When a (100)-oriented surface of Ca2Ge3O8 [C2/m, #12] (top layer Ca, then 4 O) is calculated with DFT (r2SCAN), the surface formation energy is 1.11 J/m². When a (101)-oriented surface of Ge2SeS [P21/m, #11] (top layer Ge, then Ge, from the bulk band edges) is calculated with hybrid DFT (HSE06), the CBM depth below vacuum is 3.60 eV. We ran r2SCAN with HSE06 band edges on V on Zn's site in Zn2SeS [P-4m2] and found that its 300 K emission peak width (FWHM) for capture of a VBM hole by the 0 charge state is 0.37 eV. When the point defect Nb_Hf in copper scandium hafnium selenide CuScHfSe4 [Imma, #74] is calculated with r2SCAN with HSE06 band edges, the 0–0 transition energy for electron capture starting from charge state +1 is 0.33 eV, the relaxation energy for electron capture in charge state +1 is 0.24 eV, the mean phonon energy Eph for capture of an electron by the +1 charge state is 18 meV, the lower bound on the Huang–Rhys factor S for electron capture in charge state +1 is 13.3 and the classical barrier height Eb for radiationless electron capture at defect charge +1 is 0.01 eV. We ran r2SCAN with HSE06 band edges on the point defect O_i in rubidium dysprosium oxide RbDyO2 [R-3m, #166] (remark: further charges may be stable) and found that its 300 K emission peak width (FWHM) for capture of a VBM hole by the -2 charge state is 0.67 eV. We ran r2SCAN with HSE06 band edges on the point defect Cl_O in bismuth oxide BiO2 [C2/c, #15] (site 8f at 0.18 0.44 0.66, in equilibrium with the phases into which the crystal would decompose) (remark: further charges may be stable) and found that its energy of defect formation with the Fermi level at the gap centre is 1.77 eV. We ran DFT (r2SCAN) on the (110) surface of KHoW2O8 [C2/c] (ending in O over 2 O, from the bulk band edges) (remark: 4f levels left out) and found that its ionization energy is 7.29 eV. We ran DFT (r2SCAN) on the (101) surface of Sc2HfAlC [P4/mmm] (ending in half a plane of ScHf over ScAlC) and found that its mean in-plane tensile surface stress is 0.6 N/m. When the (101) surface of PdSi3P4 [I-42m] (ending in half a plane of Pd over P, from the bulk band edges) is calculated with hybrid DFT (HSE06), the CBM depth below vacuum is 5.14 eV. We ran r2SCAN with HSE06 band edges on the point defect v_S in Cu2ZnSiSe2S2 [C2, #5] (remark: further charges may be stable) and found that its zero-phonon line energy E_ZPL for capture of a hole by the defect with charge -1 is 1.37 eV, its relaxation energy for hole capture in charge state -1 is 0.21 eV, its mean phonon energy Eph for capture of a hole by the -1 charge state is 25 meV, its lower limit on the Huang–Rhys factor for hole capture by a center of charge -1 is 8.6, its classical barrier height Eb for nonradiative h⁺ capture at q = -1 is 1.56 eV and its emission peak energy for radiative hole capture in charge state -1 is 1.16 eV. We ran DFT (r2SCAN) on a H_i-Si_Hf pair in m-HfO2 and found that its (-/+) CTL above the VBM is 2.65 eV. When the point defect Na_Ca in antifluorite Ca2Ge (in the growth that favours it most) is calculated with r2SCAN with HSE06 band edges (remark: further charges may be stable), the energy of defect formation with the Fermi level at the gap centre is 0.75 eV. We ran r2SCAN with HSE06 band edges on the point defect N_O in CaGe4O9 [C2, #5] (site 2a at 0 0.23 0) and found that its photoluminescence linewidth at 300 K for recombination of a conduction-band electron with the defect in charge state 0 is 0.74 eV. We ran r2SCAN with HSE06 band edges on the point defect N_O in InSbO4 [P21/c, #14] (site 4e at 0.36 0.71 0.67) (remark: further charges may be stable) and found that its 300 K emission peak width (FWHM) for capture of a VBM hole by the -1 charge state is 0.60 eV. We ran hybrid DFT (HSE06) on the point defect Se_As in KCu4AsS4 [P21, #4] and found that its (-/+) CTL above the VBM is 0.77 eV, its (-/+) CTL below the CBM is 1.47 eV, its (3-/-) CTL above the VBM is 1.87 eV and its (3-/-) CTL below the CBM is 0.37 eV. We ran r2SCAN+rVV10 with HSE06 band edges on the point defect Mn_Sn in magnesium mercury tin arsenide MgHgSn2As4 [I-4, #82] (site 2b at 0 0 0.5, in the growth that favours it most) (remark: further charges may be stable) and found that its energy of defect formation with the Fermi level at the gap centre is 1.46 eV.